Calculated properties

TiSi, (100) surface slab, about 11 Å thick, with Hf for the outermost Ti; DFT-PBEsol; average nearest-neighbor distance 2.653 angstrom; distance between the outermost atomic planes 9.421 angstrom; nearest-neighbor distance between a substituted site and the rest of the film 2.728 angstrom
NiPtSi$_{2}$ [Pmc2$_{1}$, orthorhombic], (010) face, 11.7 Å film; MACE-MPA-0 (machine-learned potential); surface energy γ 1.78 J m⁻²
AlGa$_{2}$AsSb$_{2}$ [Cm, monoclinic], neutral As-on-Sb antisite defect (site 1 of 4), 36-atom cell, from the pure elements; DFT-PBE (remark: doubtful); E$_{f}$ -0.32 eV
thortveitite-type V$_{2}$Mn$_{2}$O$_{7}$, (110) face, 10.2 Å film; PBE+U; conduction band minimum below the vacuum level 4.32 eV [expt.: V2Mn2O7 (phase not stated): electron affinity = 3.9 eV (film, n-type, undoped, UPS and optical gap)]
NbTaCP [P$\bar{6}$m2, hexagonal]; PET-OMat-S (machine-learned potential); mixing energy relative to TaNbC$_{2}$ and TaNbP$_{2}$ in the P$\bar{6}$m2 structure 335.6 meV atom⁻¹
Al$_{3}$ScN$_{4}$ [P3m1, trigonal], Cd dopant on an Al site (site 1 of 3), 1 in 12; DFT-PBEsol; cell length a 3.220 angstrom; unit-cell parameter c 10.40 angstrom; average distance from the impurity site to the 4 nearest atoms 2.179 angstrom; change in cell volume per atom 2.808 %
ytterbium magnesium antimonide (YbMg2Sb2) [P-3m1, #164], (0001) surface plane, d_slab = 7.4 Å; DFT-PBEsol (remark: 4f levels left out); conduction band minimum below the vacuum level 2.63 eV
GaInO$_{3}$ [R$\bar{3}$, rhombohedral], (0001) face, 14.3 Å film; DFT-PBE; ionisation energy 6.10 eV
Al$_{3}$CuNi [P$\bar{3}$m1, trigonal], (11$\bar{2}$0) face, 8.1 Å film; DFT-PBEsol; surface energy γ 1.54 J m⁻²
AgCa [Cmcm, orthorhombic], Ga dopant on an Ag site, 1 in 12; DFT-PBE; electronic DOS in a window of about ±0.4 eV centered on the Fermi energy 0.594 states/eV per atom
GeSb2Se2Te2 [R3m]; DFT (LDA); theoretical electronic band gap 0.16 eV
In4GaSb4As [Imm2]; DFT-PBEsol; E$_{form}$ -0.09 eV per atom
Mo$_{2}$W$_{2}$Se$_{7}$Te [P3m1, trigonal], Bi dopant on a Mo site (next to 6 Se), 1 in 6; PBE+D3(BJ) (remark: doubtful); total magnetization of the cell 0.375 μB; maximum site-projected spin moment 0.148 μB
ZnRu$_{2}$Si [P4/mmm, tetragonal], (110) face, 6.2 Å film; WC (remark: doubtful: it includes the strain energy of another functional's geometry); surface energy γ 2.14 J m⁻²
PtSnSe$_{4}$ [C2/m, monoclinic]; rSCAN; electronic DOS in a window of about ±0.2 eV centered on the Fermi energy 0.088 states/eV per atom
Ge$_{4}$SSe$_{3}$, neutral Ge vacancy (next to 2 S and 3 Se) in a sheet, 32-atom cell; DFT-PBEsol; distance between the outermost atomic planes 2.953 angstrom; average outward relaxation of the first-neighbor shell around the defect 0.073 angstrom; maximum displacement of a host atom from its unrelaxed position 0.317 angstrom